YAgCuIn (F-43m) | r²SCAN | elastic stiffness constant C44 38.41 GPa | Hill-averaged Poisson ratio 0.349 | isotropic aggregate VP 4.043 km s⁻¹ | polycrystalline transverse sound velocity 1.946 km s⁻¹ | ΘD (elastic) 241.7 K